Calculated properties

Compound  Theory  Result
oxygen on -1.4%-strained Al_ML/Ir(111)  PET-MAD (a learned potential)  adsorption energy of oxygen at a coverage of 1/4 ML -5.17 eV; ΔE$_{ads}$(O, 1/4 → 1/2 ML) -5.57 eV; oxygen adsorption energy for the coverage step from 1/2 to 1 ML -6.06 eV; perpendicular O vibrational frequency at 1/4 ML 499 1/cm
oxygen on a monolayer of Al on Li on Al(111)  PET-MAD (a learned potential)  adsorption energy of oxygen at a coverage of 1/4 ML -5.45 eV; ΔE$_{ads}$(O, 1/4 → 1/2 ML) -5.55 eV; oxygen adsorption energy for the coverage step from 1/2 to 1 ML -6.14 eV; perpendicular O vibrational frequency at 1/4 ML 353 1/cm
oxygen on a monolayer of Mo on Re(0001)  r2SCAN (VASP, four layers)  adsorption energy of oxygen at a coverage of 1/4 ML -4.54 eV; ΔE$_{ads}$(O, 1/4 → 1/2 ML) -4.41 eV; Δφ(θ = 1/4 ML) -0.11 eV; perpendicular O vibrational frequency at 1/4 ML 528 1/cm
O/Cu(111) at +5.5% strain  the mean of r2SCAN and BEEF-vdW  adsorption energy of oxygen at a coverage of 1/4 ML -1.81 eV; ΔE$_{ads}$(O, 1/4 → 1/2 ML) -0.699 eV; oxygen adsorption energy for the coverage step from 1/2 to 1 ML 0.712 eV; Δφ(θ = 1/4 ML) 1 eV; energy of surface–subsurface layer interchange in the presence of chemisorbed O 0.00 eV/atom
oxygen on Hf(0001) at +2% strain  HSE06 (our DFT code)  adsorption energy of oxygen at a coverage of 1/4 ML -6.45 eV; ΔE$_{ads}$(O, 1/4 → 1/2 ML) -6.28 eV; oxygen adsorption energy for the coverage step from 1/2 to 1 ML -5.54 eV
oxygen on Os(0001)  BEEF-vdW (VASP, free layers: 2, k points: 12, layers: 6, spin orbit: False)  adsorption energy of oxygen at a coverage of 1/4 ML -2.57 eV; ΔE$_{ads}$(O, 1/4 → 1/2 ML) -1.93 eV; Δφ(θ = 1/4 ML) -0.07 eV; perpendicular O vibrational frequency at 1/4 ML 494 1/cm
oxygen adsorbed on a single atomic layer of rhenium over platinum on gold (111) subjected to +3% strain  the mean of r2SCAN and BEEF-vdW  adsorption energy of oxygen at a coverage of 1/4 ML -4.08 eV; ΔE$_{ads}$(O, 1/4 → 1/2 ML) -3.93 eV; oxygen adsorption energy for the coverage step from 1/2 to 1 ML -3.33 eV; perpendicular O vibrational frequency at 1/4 ML 406 1/cm; energy of surface–subsurface layer interchange in the presence of chemisorbed O 0.96 eV/atom
oxygen on a monolayer of Ru on Ir(111)  PET-MAD (a learned potential)  adsorption energy of oxygen at a coverage of 1/4 ML -3.74 eV; ΔE$_{ads}$(O, 1/4 → 1/2 ML) -3.41 eV; oxygen adsorption energy for the coverage step from 1/2 to 1 ML -2.42 eV; perpendicular O vibrational frequency at 1/4 ML 519 1/cm
oxygen adsorbed on +7.5%-strained Tc(0001) with a subsurface W layer  r2SCAN (VASP, four layers)  adsorption energy of oxygen at a coverage of 1/4 ML -4.18 eV; ΔE$_{ads}$(O, 1/4 → 1/2 ML) -3.97 eV; oxygen adsorption energy for the coverage step from 1/2 to 1 ML -2.80 eV; Δφ(θ = 1/4 ML) 0.14 eV; perpendicular O vibrational frequency at 1/4 ML 456 1/cm
oxygen adsorbed on +2%-strained Ag(111) with a subsurface Zr layer  PET-MAD (a learned potential)  adsorption energy of oxygen at a coverage of 1/4 ML -1.78 eV; ΔE$_{ads}$(O, 1/4 → 1/2 ML) -0.33 eV; oxygen adsorption energy for the coverage step from 1/2 to 1 ML 0.995 eV; perpendicular O vibrational frequency at 1/4 ML 359 1/cm
O adsorbed on monolayer Ti on Au(111)  the mean of r2SCAN and BEEF-vdW  adsorption energy of oxygen at a coverage of 1/4 ML -6.32 eV; Δφ(θ = 1/4 ML) 0.14 eV; energy of surface–subsurface layer interchange in the presence of chemisorbed O 2.1 eV/atom
oxygen adsorbed on -2.5%-strained Sc(0001) with a subsurface Al layer  PET-MAD (a learned potential)  adsorption energy of oxygen at a coverage of 1/4 ML -7.75 eV; ΔE$_{ads}$(O, 1/4 → 1/2 ML) -7.30 eV; oxygen adsorption energy for the coverage step from 1/2 to 1 ML -7.36 eV; perpendicular O vibrational frequency at 1/4 ML 407 1/cm
O/Be(0001) at -1.5% strain  r2SCAN (our DFT code, free layers: 2, layers: 4)  adsorption energy of oxygen at a coverage of 1/4 ML -3.84 eV; ΔE$_{ads}$(O, 1/4 → 1/2 ML) -3.63 eV; oxygen adsorption energy for the coverage step from 1/2 to 1 ML -1.02 eV; Δφ(θ = 1/4 ML) 0.01 eV
oxygen on a monolayer of Mg on Pt(111) at +9.5% strain  r2SCAN (VASP)  adsorption energy of oxygen at a coverage of 1/4 ML -3.92 eV; ΔE$_{ads}$(O, 1/4 → 1/2 ML) -3.71 eV; oxygen adsorption energy for the coverage step from 1/2 to 1 ML -2.33 eV; perpendicular O vibrational frequency at 1/4 ML 444 1/cm
O/Au(111) at +2% strain  PET-MAD (a learned potential)  adsorption energy of oxygen at a coverage of 1/4 ML -0.978 eV; ΔE$_{ads}$(O, 1/4 → 1/2 ML) -0.414 eV; oxygen adsorption energy for the coverage step from 1/2 to 1 ML 1.24 eV; perpendicular O vibrational frequency at 1/4 ML 333 1/cm
O adsorbed on monolayer Ag on Au(111)  the mean of r2SCAN and BEEF-vdW  adsorption energy of oxygen at a coverage of 1/4 ML -0.447 eV; ΔE$_{ads}$(O, 1/4 → 1/2 ML) 0.542 eV; oxygen adsorption energy for the coverage step from 1/2 to 1 ML 1.53 eV; Δφ(θ = 1/4 ML) 1.15 eV; perpendicular O vibrational frequency at 1/4 ML 378 1/cm; energy of surface–subsurface layer interchange in the presence of chemisorbed O 0.026 eV/atom
oxygen on +3%-strained Fe_ML/Ni(111)  PET-MAD (a learned potential)  adsorption energy of oxygen at a coverage of 1/4 ML -4.79 eV; ΔE$_{ads}$(O, 1/4 → 1/2 ML) -4.20 eV; oxygen adsorption energy for the coverage step from 1/2 to 1 ML -3.20 eV; perpendicular O vibrational frequency at 1/4 ML 534 1/cm
O/Fe(110)  r2SCAN (VASP)  adsorption energy of oxygen at a coverage of 1/4 ML -3.61 eV; ΔE$_{ads}$(O, 1/4 → 1/2 ML) -2.44 eV; oxygen adsorption energy for the coverage step from 1/2 to 1 ML -1.42 eV; perpendicular O vibrational frequency at 1/4 ML 493 1/cm
O adsorbed on monolayer Pt on Pd(111)  HSE06 (VASP)  adsorption energy of oxygen at a coverage of 1/4 ML -0.998 eV; ΔE$_{ads}$(O, 1/4 → 1/2 ML) -0.411 eV; oxygen adsorption energy for the coverage step from 1/2 to 1 ML 0.845 eV; Δφ(θ = 1/4 ML) 0.18 eV
atomic oxygen on a Rh monolayer on Ru/Rh(111)  the mean of r2SCAN and BEEF-vdW  adsorption energy of oxygen at a coverage of 1/4 ML -1.82 eV; ΔE$_{ads}$(O, 1/4 → 1/2 ML) -1.15 eV; oxygen adsorption energy for the coverage step from 1/2 to 1 ML -0.311 eV; energy of surface–subsurface layer interchange in the presence of chemisorbed O -0.11 eV/atom
O/Al(111) at +5% strain  BEEF-vdW (Quantum ESPRESSO, free layers: 2, k points: 12, layers: 6)  adsorption energy of oxygen at a coverage of 1/4 ML -4.24 eV; ΔE$_{ads}$(O, 1/4 → 1/2 ML) -4.75 eV; oxygen adsorption energy for the coverage step from 1/2 to 1 ML -5.26 eV; Δφ(θ = 1/4 ML) -0.13 eV; perpendicular O vibrational frequency at 1/4 ML 341 1/cm
oxygen on +1.5%-strained Al_ML/Pd(111)  PET-MAD (a learned potential)  adsorption energy of oxygen at a coverage of 1/4 ML -5.26 eV; ΔE$_{ads}$(O, 1/4 → 1/2 ML) -5.90 eV; oxygen adsorption energy for the coverage step from 1/2 to 1 ML -6.52 eV; perpendicular O vibrational frequency at 1/4 ML 440 1/cm
oxygen adsorbed on +2%-strained Ni(111) with a subsurface Zn layer  r2SCAN (our DFT code)  adsorption energy of oxygen at a coverage of 1/4 ML -2.66 eV; ΔE$_{ads}$(O, 1/4 → 1/2 ML) -1.81 eV; oxygen adsorption energy for the coverage step from 1/2 to 1 ML -0.167 eV; perpendicular O vibrational frequency at 1/4 ML 506 1/cm
oxygen adsorbed on +4%-strained Os(0001) with a subsurface Ir layer  HSE06 (our DFT code)  adsorption energy of oxygen at a coverage of 1/4 ML -3.11 eV; ΔE$_{ads}$(O, 1/4 → 1/2 ML) -2.35 eV; Δφ(θ = 1/4 ML) -0.08 eV